formula, symmetry, system, theory, remark, top zone-centre optical mode [cm^-1]
In6PBi4Sb, P3m1, -, r2SCAN, without LO-TO splitting, 290
CdZn4S2Te3, R3m, -0.8% biaxial strain in the (10-10) plane, HSE06, without LO-TO splitting, 326